| Compound | Space group | System | Method | Calculated band-gap energy [eV] |
|---|---|---|---|---|
| Cd2Se3TeZn2 (11-20) surface | R3m | film 8.4 angstroms in thickness | HISS+SOC | 2.47 |
| Mo5Nb2Ta (100) surface | I4/mmm | film 6.7 angstroms in thickness | r2SCAN+SOC | 0.00 |